Calculations on tetragonal LaTa2Ir2 in I4/mmm, No. 139 with PBEsol yield a resistivity ρ at 300 K of 16.0 micro-ohm cm.
With r2SCAN, we obtain for cubic LiMgIrSn in F-43m, No. 216 a resistivity ρ at 300 K of 10.4 micro-ohm cm.